According to LAK with a full core hole on r²SCAN geometries, an O atom (neighbours Ga at 1.85 Å (which has 4 O), Ga at 1.86 Å (4 O), Ga at 1.97 Å (5 O)) in amorphous In-Ga-Zn-O (In:Ga:Zn = 1:4:1) (pristine, quenched model 2, 1 eV broadening, energies calibrated against the measured ZnO peak) (remark: not checked against measurements; a learned potential made the glass) has a peak cross-section of the O K-edge absorption (1st of 3 peaks) of 1.13 Mb, a peak cross-section of the O K-edge absorption (2nd of 3 peaks) of 0.76 Mb and a peak cross-section of the O K-edge absorption (3rd of 3 peaks) of 0.67 Mb.

According to r²SCAN with a full core hole, an O atom (neighbours Ga at 1.87 Å (which has 5 O), In at 2.03 Å (5 O), In at 2.03 Å (6 O)) in amorphous In-Ga-Zn-O (In:Ga:Zn = 3:1:1) (pristine, quenched model 7, 1 eV broadening, energies calibrated against the measured ZnO peak) (remark: not checked against measurements; a learned potential made the glass) has a peak cross-section of the O K-edge absorption (1st of 5 peaks) of 0.76 Mb, a peak cross-section of the O K-edge absorption (2nd of 5 peaks) of 0.64 Mb, a peak cross-section of the O K-edge absorption (3rd of 5 peaks) of 0.87 Mb, a peak cross-section of the O K-edge absorption (4th of 5 peaks) of 0.46 Mb and a peak cross-section of the O K-edge absorption (5th of 5 peaks) of 0.39 Mb.

According to LAK with a full core hole on r²SCAN geometries, an O atom (neighbours Ga at 1.86 Å (which has 4 O), Ga at 1.87 Å (4 O), Zn at 1.96 Å (4 O)) in amorphous oxide of Ga and Zn in the atomic ratio 1:1 (pristine, quenched model 1, 1 eV broadening, energies calibrated against the measured ZnO peak) (remark: not checked against measurements; a learned potential made the glass) has a peak cross-section of the O K-edge absorption (1st of 2 peaks) of 1.28 Mb and a peak cross-section of the O K-edge absorption (2nd of 2 peaks) of 0.72 Mb.

According to r²SCAN with a full core hole, an O atom (neighbours Ga at 1.87 Å (which has 4 O), In at 2.08 Å (5 O), In at 2.19 Å (6 O); 3.76 Å from the defect) at an O vacancy (charge 0; the missing O was bonded to 2 In, 1 Ga and 1 Zn; nearest metals Zn at 1.5 Å, Ga at 1.6 Å, In at 2.7 Å, In at 2.7 Å and Zn at 3.2 Å) in amorphous In-Ga-Zn-O (In:Ga:Zn = 2:1:2) (1 eV line broadening, absolute energy scale set by the measured peak of ZnO) (remark: not checked against measurements; a learned potential made the glass) has a peak cross-section of the O K-edge absorption (1st of 3 peaks) of 1.06 Mb, a peak cross-section of the O K-edge absorption (2nd of 3 peaks) of 0.77 Mb and a peak cross-section of the O K-edge absorption (3rd of 3 peaks) of 0.47 Mb.

According to r²SCAN with a full core hole, an O atom (neighbours Ga at 1.83 Å (which has 5 O), Zn at 1.92 Å (4 O), Zn at 1.93 Å (3 O); 2.93 Å from the defect) at an O vacancy (charge 0; the missing O was bonded to 1 Ga and 3 Zn; nearest metals Zn at 1.4 Å, Zn at 1.8 Å, Zn at 1.8 Å, Ga at 3.2 Å and Zn at 3.2 Å) in amorphous oxide of Ga and Zn in the atomic ratio 1:2 (1 eV line broadening, absolute energy scale set by the measured peak of ZnO) (remark: not checked against measurements; a learned potential made the glass; includes a lasting rearrangement of the glass) has a peak cross-section of the O K-edge absorption (1st of 2 peaks) of 1.15 Mb and a peak cross-section of the O K-edge absorption (2nd of 2 peaks) of 0.38 Mb.

At the r²SCAN with half a core hole level, an O atom (neighbours Zn at 2.05 Å (which has 4 O), In at 2.13 Å (5 O), In at 2.14 Å (5 O), In at 2.24 Å (5 O)) in amorphous InGaZnO$_4$ quenched at 270 K/ps (pristine, quenched model 8, 1 eV broadening, energies calibrated against the measured ZnO peak) (remark: not checked against measurements; a learned potential made the glass) shows a peak cross-section of the O K-edge absorption (1st of 3 peaks) of 1.27 Mb, a peak cross-section of the O K-edge absorption (2nd of 3 peaks) of 0.89 Mb and a peak cross-section of the O K-edge absorption (3rd of 3 peaks) of 0.62 Mb.

At the r²SCAN with a full core hole level, an O atom (neighbours Ga at 1.84 Å (which has 4 O), Ga at 1.94 Å (6 O), Ga at 2.02 Å (6 O), Ga at 2.22 Å (5 O)) in amorphous Ga$_2$O$_3$ (pristine, quenched model 8, 1 eV broadening, energies calibrated against the measured ZnO peak) (remark: not checked against measurements; a learned potential made the glass) shows a peak cross-section of the O K-edge absorption (1st of 3 peaks) of 1.48 Mb, a peak cross-section of the O K-edge absorption (2nd of 3 peaks) of 0.72 Mb and a peak cross-section of the O K-edge absorption (3rd of 3 peaks) of 0.83 Mb.

According to r²SCAN with a full core hole, an O atom (neighbours In at 2.08 Å (which has 6 O), In at 2.11 Å (6 O), In at 2.14 Å (5 O), In at 2.32 Å (6 O)) in amorphous oxide of In and Ga in the atomic ratio 2:1 (pristine, quenched model 2, 1 eV broadening, energies calibrated against the measured ZnO peak) (remark: not checked against measurements; a learned potential made the glass) has a peak cross-section of the O K-edge absorption (1st of 3 peaks) of 1.04 Mb, a peak cross-section of the O K-edge absorption (2nd of 3 peaks) of 0.74 Mb and a peak cross-section of the O K-edge absorption (3rd of 3 peaks) of 0.86 Mb.